- Nb3TiCN2 in Imm2, No. 44: DFT (r2SCAN) V/N 11.9 Å^3/atom
- CdHg4Zn3S8 in R3m, No. 160: r2SCAN+D3(BJ) calculated minimum direct band gap 0.556 eV
- Sc3RuLiAg in I4/mmm, No. 139: DFT-LDA average DOS within approximately ±0.4 eV of the Fermi level 0.829 states/eV per atom
- Sr3NF3 in Pm-3m, No. 221: optPBE-vdW calculated minimum direct band gap 1.008 eV
- CsRbCd2P2 in P4mm, No. 99, using the CsRbCd2As2 cell parameters: GW (G0W0@PBEsol) calculated band gap 0.88 eV
- In3Al3As2Sb4 in P3m1, No. 156: DFT-LDA formation energy per atom -0.18 eV atom⁻¹
- Al3PAs2 in Imm2: DFT-LDA calculated minimum direct band gap 1.453 eV
- MgYAgAu in I4/mmm, No. 139: optB88-vdW V/N 20.8 Å^3/atom
- Pd2AuSbSn in P3m1: SCAN (remark: doubtful: it includes the strain energy of another functional's geometry) formation energy per atom -0.30 eV atom⁻¹
- CaPb2SnTe4 in P4/mmm: optB88-vdW orientationally averaged effective hole mass (harmonic average) 0.149 m_e
- MgCd2InPd6Si2 in R3m, No. 160: revTPSS (remark: doubtful: it includes the strain energy of another functional's geometry) energy relative to the composition-weighted average of MgCdPd3Si and CdInPd3Si in their R3m forms -0.499 meV per atom
- Pb2CGe in P3m1, No. 156: HSEsol+SOC average DOS within approximately ±0.4 eV of the Fermi level 0.174 states/eV per atom